Simulation summary

Within DFT-r2SCAN, the neutral Co vacancy in SnZnCoO₄ [#74] (relative to the pure elements, supercell of 28 atoms) is found to have a defect formation energy of 2.55 eV.
Within DFT (LDA), the (010) surface of IrBa₂O₃ [#71] (8.0 Å thick layer) (remark: doubtful: it includes the strain energy of another functional's geometry) is found to have a surface energy per unit area of 1.07 J/m2.
Within DFT-PBEsol, the (001) surface of Ir6CoGa5 [Immm] (19.1 Å film) is found to have a surface energy per unit area of 1.52 J/m2.
Ga₅InP₅As [#8] was studied in DFT-HSE06, where its calculated largest spacing between adjacent energy levels near the Fermi level equals 1.214 eV and its calculated gap between the highest occupied and lowest unoccupied levels equals 1.214 eV.